Computed values

- gas-phase dissociative ionization e⁻ + Et2S → CH3CHSCH2CH3 + H⁺ + 2 e⁻, parent molecule: diethyl sulfide: PBE0-D3(BJ)//ωB97X-D3(BJ) (remark: not checked against measurements) thermochemical onset at 0 K 17.36 eV
- Ta(CH3C(CH2)(CH3)N)(N(CH3)2)3 adsorbed on Al-terminated Al3Ta(110): optB88-vdW//rev-vdW-DF2 (remark: the same calculation in rev-vdW-DF2 missed its lab check; some starts fell apart, so it may be short-lived) E$_{form}$ using solid Ta and CH$_4$, NH$_3$ and H$_2$ gases as references 4.76 eV
- B in place of one N atom 2.4 Å below the N-terminated ε-TaN(10-11) surface: r2SCAN+rVV10 on rescaled rev-vdW-DF2 geometries (remark: the same calculation in rev-vdW-DF2 missed its lab check on pure metals) substitution energy (B taken from gaseous BH3 minus 3/2 H2, N returned to gaseous NH3 minus 3/2 H2) 0.67 eV, impurity segregation energy, E(this site) − E(same site type 4.8 Å deep) -0.38 eV
- Pca2_1 ZrO$_2$ (011) slab in vacuum (4 cation layers), polar axis: c, supercell: 1x2, area: 76 Å², O²⁻ moved from − face to + face: 1 per supercell, face signs: as-cut polarization: LDA on r2SCAN+rVV10 geometries (remark: not checked against measurements; the film left that phase as it relaxed, and what it became depends on the search) surface excess energy per unit area relative to the parent crystal, averaged over both sides 1.530 J/m2, energy with respect to the bulk monoclinic (P21/c) phase 943.5 meV per cation, vacuum level difference between the polar faces (positive minus negative) 0.66 eV
- perovskite-type CaZrO$_3$, epitaxial (111) film, +2% in-plane biaxial strain, P21/c symmetry: GGA-PBEsol (remark: not checked against measurements) calculated VBM–CBM gap 4.0 eV
- an isolated pair of neutral Al and Sb atoms, lowest electronic state found, relative to the separate atoms: scalar-relativistic ωB97M-V (remark: not checked against measurements) pair potential V(r) at r = 0.6 Å 736.2 eV, pair potential V(r) at r = 0.7 Å 456.6 eV, pair potential V(r) at r = 0.8 Å 280.4 eV, pair potential V(r) at r = 0.9 Å 173.1 eV, pair potential V(r) at r = 1 Å 109.6 eV, pair potential V(r) at r = 1.1 Å 71.40 eV
- interstitial O$_2$ molecule in InGaZnO$_4$ (amorphous, low density, 4.75 g/cm³), next to a void, where at charge 0 it settles as molecular O$_2$ in the triplet state, both O atoms lacking bonds to metal cations: DD-PBE0 (remark: a learned potential made the glass; not checked against measurements, and a related check on crystals missed; one site in one model) (0/-2) charge transition level below the CBM 0.52 eV, (0/-1) charge transition level below the CBM 0.63 eV, (-1/-2) charge transition level below the CBM 0.41 eV
- diamond cubic Si, complex formed by the fluorine interstitial and gold on a lattice site, in the q = +2 charge state: r²SCAN (remark: such values missed their lab check; one k-point can split like atoms by about 0.3 eV; the frozen core may make Si's shifts 10 to 20% too large) Si 2p ΔBE (initial state, defective minus perfect crystal, 2-atom average at 4.5 Å from the defect center) 0.55 eV